Calculated properties

[DD-r²SCAN] wurtzite gallium nitride in No. 186, pair made of a Mn substitutional on Ga and a vacant Ga site, most stable geometry for each charge state (remark: the spin is unsure; not checked against measurements): lowest eigenvalue of the elastic dipole tensor in charge state 0 (positive for lattice expansion) = 0.6 eV, second-largest principal component of the elastic dipole tensor for charge state 0 (positive if the defect expands the lattice) = 5.3 eV, P1 in the 0 charge state (elastic dipole principal values ordered P1 ≥ P2 ≥ P3, positive for dilatation of the crystal) = 6.7 eV
[GGA-PBEsol] rutile GeO2 in P42/mnm, interstitial Cu, in the lowest form on its migration path (remark: a rival form or path lies close; not checked against measurements): lowest principal value of the elastic dipole tensor for q = +1, EF = E_VBM (positive = expansive) = 13.8 eV, elastic dipole P_mid (intermediate eigenvalue, positive for outward expansion of the crystal), charge +1, EF = VBM = 16.4 eV, largest principal value of the elastic dipole tensor in charge state +1 with the Fermi level at the VBM (positive for lattice expansion) = 23.7 eV
[DD-r²SCAN] HZO (HfZrO4) in No. 7, pair made of a C substitutional on O and a C substitutional on O, alloy with ordered site occupancies, energetically preferred defect structure taken separately for each charge (remark: not checked against measurements): lowest principal value of the elastic dipole tensor for q = -2, EF = E_VBM (positive = expansive) = -0.3 eV, elastic dipole P_mid (intermediate eigenvalue, positive for outward expansion of the crystal), charge -2, EF = VBM = 9.1 eV, largest principal value of the elastic dipole tensor in charge state -2 with the Fermi level at the VBM (positive for lattice expansion) = 20.8 eV
[r²SCAN] cubic calcium fluoride, pair made of an Y substitutional on Ca and a H interstitial, most stable geometry for each charge state (remark: not checked against measurements): lowest eigenvalue of the elastic dipole tensor in charge state 0 (positive for lattice expansion) = 0.7 eV, second-largest principal component of the elastic dipole tensor for charge state 0 (positive if the defect expands the lattice) = 2.2 eV, P1 in the 0 charge state (elastic dipole principal values ordered P1 ≥ P2 ≥ P3, positive for dilatation of the crystal) = 2.2 eV
[DD-r²SCAN] wurtzite AlN in P63mc, Ga on Al's site next to Hf on Al's site, in its lowest form at each charge (remark: not checked against measurements): lowest principal value of the elastic dipole tensor for q = +1, EF = E_VBM (positive = expansive) = 11.8 eV, elastic dipole P_mid (intermediate eigenvalue, positive for outward expansion of the crystal), charge +1, EF = VBM = 11.9 eV, largest principal value of the elastic dipole tensor in charge state +1 with the Fermi level at the VBM (positive for lattice expansion) = 15.9 eV
[HSE] 4H-silicon carbide, pair made of a Sc substitutional on Si and a F interstitial, most stable geometry for each charge state (remark: not checked against measurements): lowest principal value of the elastic dipole tensor for q = -2, EF = E_VBM (positive = expansive) = 21.9 eV, elastic dipole P_mid (intermediate eigenvalue, positive for outward expansion of the crystal), charge -2, EF = VBM = 25.6 eV, largest principal value of the elastic dipole tensor in charge state -2 with the Fermi level at the VBM (positive for lattice expansion) = 30.1 eV
[r²SCAN] ferroelectric orthorhombic hafnium oxide, pair made of a Mg substitutional on Hf and a Sc substitutional on Hf, most stable geometry for each charge state (remark: not checked against measurements): lowest principal value of the elastic dipole tensor for q = -1, EF = E_VBM (positive = expansive) = -5.8 eV, elastic dipole P_mid (intermediate eigenvalue, positive for outward expansion of the crystal), charge -1, EF = VBM = 6.1 eV, largest principal value of the elastic dipole tensor in charge state -1 with the Fermi level at the VBM (positive for lattice expansion) = 10.3 eV
[GGA-PBEsol] wurtzite beryllium oxide in No. 186, Mo interstitial, in the most stable geometry along its diffusion pathway (remark: the supercell may bias an open shell's anisotropy; not checked against measurements): lowest principal value of the elastic dipole tensor for q = +2, EF = E_VBM (positive = expansive) = 21.9 eV, elastic dipole P_mid (intermediate eigenvalue, positive for outward expansion of the crystal), charge +2, EF = VBM = 24.1 eV, largest principal value of the elastic dipole tensor in charge state +2 with the Fermi level at the VBM (positive for lattice expansion) = 49.8 eV
[DD-r²SCAN] low quartz (silica), pair made of a Ga substitutional on Si and a P substitutional on Si, most stable geometry for each charge state (remark: not checked against measurements): lowest eigenvalue of the elastic dipole tensor in charge state 0 (positive for lattice expansion) = -3.0 eV, second-largest principal component of the elastic dipole tensor for charge state 0 (positive if the defect expands the lattice) = -0.4 eV, P1 in the 0 charge state (elastic dipole principal values ordered P1 ≥ P2 ≥ P3, positive for dilatation of the crystal) = 4.2 eV
[HSE] corundum (alumina), pair made of an Y substitutional on Al and an O self-interstitial, most stable geometry for each charge state (remark: not checked against measurements): lowest eigenvalue of the elastic dipole tensor in charge state 0 (positive for lattice expansion) = 26.3 eV, second-largest principal component of the elastic dipole tensor for charge state 0 (positive if the defect expands the lattice) = 31.9 eV, P1 in the 0 charge state (elastic dipole principal values ordered P1 ≥ P2 ≥ P3, positive for dilatation of the crystal) = 53.4 eV
[r²SCAN] sinoite (disilicon dinitride oxide), pair made of a P substitutional on Si and a H interstitial, most stable geometry for each charge state (remark: not checked against measurements): lowest principal value of the elastic dipole tensor for q = -2, EF = E_VBM (positive = expansive) = 12.9 eV, elastic dipole P_mid (intermediate eigenvalue, positive for outward expansion of the crystal), charge -2, EF = VBM = 15.4 eV, largest principal value of the elastic dipole tensor in charge state -2 with the Fermi level at the VBM (positive for lattice expansion) = 22.5 eV
[r²SCAN] anatase titanium dioxide in No. 141, pair made of a F substitutional on O and an Y substitutional on Ti, most stable geometry for each charge state (remark: not checked against measurements): lowest eigenvalue of the elastic dipole tensor in charge state 0 (positive for lattice expansion) = 16.9 eV, second-largest principal component of the elastic dipole tensor for charge state 0 (positive if the defect expands the lattice) = 19.0 eV, P1 in the 0 charge state (elastic dipole principal values ordered P1 ≥ P2 ≥ P3, positive for dilatation of the crystal) = 25.5 eV
[HSE] zinc-blende InP in F-43m, Ca on In's site next to a vacancy of In, in the lowest form on its migration path (remark: the pair may not be bound; a rival form or path lies close; the same calculation in r2SCAN missed its lab check): lowest principal value of the elastic dipole tensor for q = -4, EF = E_VBM (positive = expansive) = -3.9 eV, elastic dipole P_mid (intermediate eigenvalue, positive for outward expansion of the crystal), charge -4, EF = VBM = -2.0 eV, largest principal value of the elastic dipole tensor in charge state -4 with the Fermi level at the VBM (positive for lattice expansion) = -1.3 eV
[DD-r²SCAN] zinc-blende GaAs in F-43m, Ga on As's site next to Mg on Ga's site, in its lowest form at each charge: lowest principal value of the elastic dipole tensor for q = -1, EF = E_VBM (positive = expansive) = -2.1 eV, elastic dipole P_mid (intermediate eigenvalue, positive for outward expansion of the crystal), charge -1, EF = VBM = 9.0 eV, largest principal value of the elastic dipole tensor in charge state -1 with the Fermi level at the VBM (positive for lattice expansion) = 9.0 eV
[DD-r²SCAN] zincite (zinc oxide), pair made of an Ag substitutional on Zn and a Li interstitial, most stable geometry for each charge state (remark: not checked against measurements): lowest eigenvalue of the elastic dipole tensor in charge state 0 (positive for lattice expansion) = 10.3 eV, second-largest principal component of the elastic dipole tensor for charge state 0 (positive if the defect expands the lattice) = 11.3 eV, P1 in the 0 charge state (elastic dipole principal values ordered P1 ≥ P2 ≥ P3, positive for dilatation of the crystal) = 12.2 eV
[HSE] diamond (carbon), pair made of Mg at a substitutional site and a C self-interstitial, most stable geometry for each charge state: lowest principal value of the elastic dipole tensor for q = -1, EF = E_VBM (positive = expansive) = 33.0 eV, elastic dipole P_mid (intermediate eigenvalue, positive for outward expansion of the crystal), charge -1, EF = VBM = 46.0 eV, largest principal value of the elastic dipole tensor in charge state -1 with the Fermi level at the VBM (positive for lattice expansion) = 90.1 eV
[DD-r²SCAN] germanium-I, pair made of As at a substitutional site and N at a substitutional site, most stable geometry for each charge state: lowest eigenvalue of the elastic dipole tensor in charge state 0 (positive for lattice expansion) = -15.7 eV, second-largest principal component of the elastic dipole tensor for charge state 0 (positive if the defect expands the lattice) = -15.7 eV, P1 in the 0 charge state (elastic dipole principal values ordered P1 ≥ P2 ≥ P3, positive for dilatation of the crystal) = 5.6 eV
[DD-r²SCAN] rhombohedral lanthanum aluminate, pair made of a Hf substitutional on Al and a vacant La site, most stable geometry for each charge state (remark: rough, as the host's stress is far from linear; not checked against measurements): lowest principal value of the elastic dipole tensor for q = -2, EF = E_VBM (positive = expansive) = 13.0 eV, elastic dipole P_mid (intermediate eigenvalue, positive for outward expansion of the crystal), charge -2, EF = VBM = 20.0 eV, largest principal value of the elastic dipole tensor in charge state -2 with the Fermi level at the VBM (positive for lattice expansion) = 21.8 eV
[r²SCAN] zirconium silicate (ZrSiO4) in No. 141, H interstitial, in the most stable geometry along its diffusion pathway (remark: not checked against measurements): lowest principal value of the elastic dipole tensor for q = -1, EF = E_VBM (positive = expansive) = -2.6 eV, elastic dipole P_mid (intermediate eigenvalue, positive for outward expansion of the crystal), charge -1, EF = VBM = 4.2 eV, largest principal value of the elastic dipole tensor in charge state -1 with the Fermi level at the VBM (positive for lattice expansion) = 13.5 eV
[HSEsol] rutile SnO2 in P42/mnm, Sb on Sn's site next to Zn on Sn's site, in its lowest form at each charge (remark: the supercell may bias an open shell's anisotropy; not checked against measurements): lowest principal value of the elastic dipole tensor for q = +1, EF = E_VBM (positive = expansive) = -1.8 eV, elastic dipole P_mid (intermediate eigenvalue, positive for outward expansion of the crystal), charge +1, EF = VBM = -1.3 eV, largest principal value of the elastic dipole tensor in charge state +1 with the Fermi level at the VBM (positive for lattice expansion) = -0.6 eV
[HSE] rock-salt magnesium oxide, pair made of a Ga substitutional on Mg and a Ti substitutional on Mg, most stable geometry for each charge state (remark: the supercell may bias an open shell's anisotropy; not checked against measurements): lowest principal value of the elastic dipole tensor for q = +1, EF = E_VBM (positive = expansive) = 2.4 eV, elastic dipole P_mid (intermediate eigenvalue, positive for outward expansion of the crystal), charge +1, EF = VBM = 2.8 eV, largest principal value of the elastic dipole tensor in charge state +1 with the Fermi level at the VBM (positive for lattice expansion) = 5.0 eV
[DD-r²SCAN] cubic Y2O3 in Ia-3, Zr on Y's site next to Zr on Y's site, in its lowest form at each charge (remark: not checked against measurements): lowest eigenvalue of the elastic dipole tensor in charge state 0 (positive for lattice expansion) = -13.1 eV, second-largest principal component of the elastic dipole tensor for charge state 0 (positive if the defect expands the lattice) = -8.3 eV, P1 in the 0 charge state (elastic dipole principal values ordered P1 ≥ P2 ≥ P3, positive for dilatation of the crystal) = -6.5 eV
[DD-r²SCAN] monoclinic gallium oxide, pair made of a Zn substitutional on Ga and a Ga self-interstitial, most stable geometry for each charge state (remark: not checked against measurements): lowest principal value of the elastic dipole tensor for q = +2, EF = E_VBM (positive = expansive) = 9.4 eV, elastic dipole P_mid (intermediate eigenvalue, positive for outward expansion of the crystal), charge +2, EF = VBM = 18.3 eV, largest principal value of the elastic dipole tensor in charge state +2 with the Fermi level at the VBM (positive for lattice expansion) = 25.4 eV
[HSE] zinc-blende ZnSe, pair made of a Cl substitutional on Se and a vacant Zn site, most stable geometry for each charge state (remark: not checked against measurements): lowest principal value of the elastic dipole tensor for q = -1, EF = E_VBM (positive = expansive) = -4.2 eV, elastic dipole P_mid (intermediate eigenvalue, positive for outward expansion of the crystal), charge -1, EF = VBM = -4.2 eV, largest principal value of the elastic dipole tensor in charge state -1 with the Fermi level at the VBM (positive for lattice expansion) = -3.3 eV
[DD-r²SCAN] zinc-blende boron nitride, pair made of an O substitutional on N and a Si substitutional on B, most stable geometry for each charge state (remark: not checked against measurements): lowest eigenvalue of the elastic dipole tensor in charge state 0 (positive for lattice expansion) = 4.1 eV, second-largest principal component of the elastic dipole tensor for charge state 0 (positive if the defect expands the lattice) = 21.8 eV, P1 in the 0 charge state (elastic dipole principal values ordered P1 ≥ P2 ≥ P3, positive for dilatation of the crystal) = 43.1 eV
[r²SCAN] monoclinic ZrO2 in P21/c, interstitial Ge, in the lowest form on its migration path (remark: a rival form or path lies close; not checked against measurements): lowest eigenvalue of the elastic dipole tensor in charge state 0 (positive for lattice expansion) = 8.1 eV, second-largest principal component of the elastic dipole tensor for charge state 0 (positive if the defect expands the lattice) = 17.8 eV, P1 in the 0 charge state (elastic dipole principal values ordered P1 ≥ P2 ≥ P3, positive for dilatation of the crystal) = 24.4 eV
[HSE] zinc-blende cadmium telluride, pair made of an As substitutional on Te and a H interstitial, most stable geometry for each charge state (remark: not checked against measurements): lowest eigenvalue of the elastic dipole tensor in charge state 0 (positive for lattice expansion) = 0.2 eV, second-largest principal component of the elastic dipole tensor for charge state 0 (positive if the defect expands the lattice) = 0.2 eV, P1 in the 0 charge state (elastic dipole principal values ordered P1 ≥ P2 ≥ P3, positive for dilatation of the crystal) = 1.1 eV
[r²SCAN] sphalerite (zinc sulfide), pair made of an Al substitutional on Zn and a vacant S site, most stable geometry for each charge state (remark: the pair may not be bound; not checked against measurements): lowest principal value of the elastic dipole tensor for q = +3, EF = E_VBM (positive = expansive) = 13.9 eV, elastic dipole P_mid (intermediate eigenvalue, positive for outward expansion of the crystal), charge +3, EF = VBM = 13.9 eV, largest principal value of the elastic dipole tensor in charge state +3 with the Fermi level at the VBM (positive for lattice expansion) = 15.7 eV
[HSE] zinc-blende gallium phosphide in No. 216, pair made of a Cd substitutional on Ga and a Te substitutional on P, most stable geometry for each charge state (remark: not checked against measurements): lowest eigenvalue of the elastic dipole tensor in charge state 0 (positive for lattice expansion) = 11.2 eV, second-largest principal component of the elastic dipole tensor for charge state 0 (positive if the defect expands the lattice) = 13.6 eV, P1 in the 0 charge state (elastic dipole principal values ordered P1 ≥ P2 ≥ P3, positive for dilatation of the crystal) = 13.6 eV
[HSE] cubic scandium oxide in No. 206, pair made of a F substitutional on O and a N substitutional on O, most stable geometry for each charge state (remark: the supercell may bias an open shell's anisotropy; not checked against measurements): lowest principal value of the elastic dipole tensor for q = +1, EF = E_VBM (positive = expansive) = 2.9 eV, elastic dipole P_mid (intermediate eigenvalue, positive for outward expansion of the crystal), charge +1, EF = VBM = 3.7 eV, largest principal value of the elastic dipole tensor in charge state +1 with the Fermi level at the VBM (positive for lattice expansion) = 6.0 eV
[r²SCAN] diamond cubic Si in Fd-3m, Ga on Si's site next to interstitial Cr, in its lowest form at each charge: lowest eigenvalue of the elastic dipole tensor in charge state 0 (positive for lattice expansion) = 5.5 eV, second-largest principal component of the elastic dipole tensor for charge state 0 (positive if the defect expands the lattice) = 5.5 eV, P1 in the 0 charge state (elastic dipole principal values ordered P1 ≥ P2 ≥ P3, positive for dilatation of the crystal) = 6.1 eV
[HSE] beta-Si3N4 in P63/m, Al on Si's site next to Si on N's site, in its lowest form at each charge (remark: the pair may not be bound; not checked against measurements): lowest principal value of the elastic dipole tensor for q = -2, EF = E_VBM (positive = expansive) = 10.9 eV, elastic dipole P_mid (intermediate eigenvalue, positive for outward expansion of the crystal), charge -2, EF = VBM = 27.2 eV, largest principal value of the elastic dipole tensor in charge state -2 with the Fermi level at the VBM (positive for lattice expansion) = 34.6 eV